indium(I) sulfide (Cmcm), -1.5% equibiaxial strain in (001) | PET-OMat-S (machine-learned potential) | wavenumber of the lowest-lying optical phonon at the Brillouin zone centre (negative if imaginary) 10.59 1/cm
ordered KNa0.5Li0.5Te (P-4m2) | PBEsol | wavenumber of the lowest-lying optical phonon at the Brillouin zone centre (negative if imaginary) 55.82 1/cm | average electronic part of the relative permittivity 4.454 | isotropic average of the lattice thermal conductivity tensor at 300 K 1.128 W/mK | phonon thermal conductivity perpendicular to the c-axis at 300 K 1.198 W/mK | lattice thermal conductivity parallel to c (300 K) 0.990 W/mK | average lattice thermal conductivity of the isotopically pure crystal at 300 K 1.137 W/mK
MgO (R3m) | r2SCAN+D4 | wavenumber of the lowest-lying optical phonon at the Brillouin zone centre (negative if imaginary) 121.6 1/cm | average electronic part of the relative permittivity 2.832 | long-wavelength refractive index n∞ averaged over polarisation directions 1.683 | linear birefringence (e-ray index minus o-ray index) 0.009 [measured: MgO (Fm-3m): electronic permittivity 3 (square of refractive index); MgO (periclase, Fm-3m): refractive index 1.74 (visible light)]
Mg1 Nb1 Pt2 (P4/mmm) | PBEsol | wavenumber of the lowest-lying optical phonon at the Brillouin zone centre (negative if imaginary) 92.12 1/cm
Co2 La1 Rh1 (R-3m) | SevenNet-0 (machine-learned potential) | wavenumber of the lowest-lying optical phonon at the Brillouin zone centre (negative if imaginary) 62.74 1/cm
Ba1 F6 Ni1 Zn1 (P312) | HSE06 | wavenumber of the lowest-lying optical phonon at the Brillouin zone centre (negative if imaginary) 82.32 1/cm
Au2 Ge2 Sc1 Y1 (P3m1) | PBEsol | wavenumber of the lowest-lying optical phonon at the Brillouin zone centre (negative if imaginary) 70.54 1/cm
orthorhombic AgCNS (Pnnm), -3% biaxial strain in the (001) plane, other dimensions held | PBEsol | wavenumber of the lowest-lying optical phonon at the Brillouin zone centre (negative if imaginary) 14.43 1/cm | average electronic part of the relative permittivity 4.379 | long-wavelength refractive index n∞ averaged over polarisation directions 2.093
Co1 Nb2 (I4/mcm), -1.5% equibiaxial strain in (110) | r2SCAN | wavenumber of the lowest-lying optical phonon at the Brillouin zone centre (negative if imaginary) 127.8 1/cm
1T-NbTe2 (P-3m1), at 0.5 GPa | r2SCAN+D3(BJ) | wavenumber of the lowest-lying optical phonon at the Brillouin zone centre (negative if imaginary) 113.3 1/cm
Al1 Ba2 Br1 O3 (P4/nmm) | r2SCAN+D3(BJ) | wavenumber of the lowest-lying optical phonon at the Brillouin zone centre (negative if imaginary) 35.75 1/cm | average electronic part of the relative permittivity 3.732 | long-wavelength refractive index n∞ averaged over polarisation directions 1.932 | linear birefringence (e-ray index minus o-ray index) -0.008
L12 TaRh3 (Pm-3m), -2.4% uniaxial strain along [001] | LDA | wavenumber of the lowest-lying optical phonon at the Brillouin zone centre (negative if imaginary) 132.3 1/cm
lonsdaleite silicon | GFN1-xTB (tight binding) | wavenumber of the lowest-lying optical phonon at the Brillouin zone centre (negative if imaginary) 90.06 1/cm
Ir1 O4 Pd1 (Cmmm), +2.25% biaxial (001) strain at constant perpendicular cell length | PBEsol (remark: doubtful) | wavenumber of the lowest-lying optical phonon at the Brillouin zone centre (negative if imaginary) -87.53 1/cm
Hf1 Nb1 Zn6 (P4/mmm) | PET-OMat-S (machine-learned potential) | wavenumber of the lowest-lying optical phonon at the Brillouin zone centre (negative if imaginary) 92.20 1/cm
AlB2-type calcium disilicide (P6/mmm), at 10 GPa | r2SCAN | wavenumber of the lowest-lying optical phonon at the Brillouin zone centre (negative if imaginary) 82.59 1/cm